Simulation summary

compound	case	functional	remark	orders of magnitude by which uptake on Cu(111) is faster than on Si₃N₄ at 150 °C
bare Cu(111) versus amorphous Si₃N₄ with 4.3 NH₂ and 4.3 NH per nm²	initial uptake of tetrakis(tert-butoxo)hafnium after the inhibitor aniline (100 Pa; a full layer wherever it stays), under 10 Pa of precursor	transition-state theory on optB88-vdW//r2SCAN+rVV10 (no better than guessing on published processes)	r2SCAN+rVV10 missed its lab check on sticking probabilities; first steps on ideal surfaces, not a film's selectivity; one patch of a glass that a learned potential made; the slab has a lower form; this approach missed its lab check on selectivity; uptake on Cu(111) is rough	-0.5